[HSE06] KEuMn2O6 in P4/mmm: volume = 11 Å³/atom